Crystal, Symmetry, System, Functional, Result
trigonal SrIn₂ZrN₄, "P3̄m1, trigonal", -, r2SCAN meta-GGA, density 6.41 g/cm³; energy above competing phases 70 meV/atom; cohesive energy 4.70 eV/atom
(103)-oriented orthorhombic TaMnAl surface, "Imma, orthorhombic", -, r2SCAN meta-GGA, surface energy 2.46 J/m2
tetragonal KAg₅Te₂Se, "P4₂/mnm, tetragonal", -, r2SCAN+rVV10, shear modulus 13.1 GPa; Young's modulus 35.2 GPa
triclinic MnWSiS₆, "P1, triclinic", -, r2SCAN+rVV10, largest atomic moment 2.87 μB; magnetisation 0.00 T; size of the spin polarisation at Fermi level 0.00 %; lead of parallel spins over the best other order -233 meV per magnetic atom
hexagonal Y₂PtAs₂, "P6₃/mmc, hexagonal", -, r2SCAN meta-GGA, density 7.80 g/cm³; energy above competing phases 34 meV/atom; cohesive energy 5.45 eV/atom; states at Fermi level 0.19 per eV per atom
hexagonal Mn₄Co₃Ge, "P6̄m2, hexagonal", -, r2SCAN meta-GGA, gain of a spin spiral over the lowest collinear order 0.0 meV per magnetic atom; twist of the spin spiral 0 ° per nm; angle from collinear of the spiral's nearest spins that turn 0.00 °; share of a twist's cost that competing couplings take away 40 %
monoclinic In₂WO₅(O₂), "P2₁/c, monoclinic", -, r2SCAN+rVV10, magnetic moment 0.00 μB/atom
tetragonal ordered Mg₀.₅Zn₂.₅Ir, "I4mm, tetragonal", -, r2SCAN meta-GGA, formation energy -0.29 eV/atom
Nb4VN6, P-6c2, "double counting: fixed, bands: pbesol, kelvin: 600", PBEsol+DMFT at 600 K with a fixed double counting, "magnetic ions' share of the states at the poorer edge of the gap by DMFT, taken as 0 if there is no gap or a wide band sets it 0.00 %"
Cu3ZrO4, P1, -, r2SCAN meta-GGA, volume 11.6 Å³/atom
triclinic Zn₂Au₂O₃, "P1̄, triclinic", -, r2SCAN meta-GGA, density 9.84 g/cm³; energy above competing phases 139 meV/atom; cohesive energy 3.46 eV/atom
tetragonal TiCo₅Bi, "P4/mmm, tetragonal", -, r2SCAN meta-GGA, density 8.75 g/cm³; energy above competing phases 188 meV/atom; cohesive energy 4.30 eV/atom; states at Fermi level 0.68 per eV per atom